| Compound | Symmetry | Case | Theory | Theoretical direct gap E_g,dir [eV] |
|---|---|---|---|---|
| Cd₃ZnSTe₃(11-20) surface | R3m, #160 | 8.8 Å slab | DFT-HSE06 | 2.265 |
| BiAs3Se6 | P21/m | (010) surface, 7.7 Å film | EV93 | 0.879 |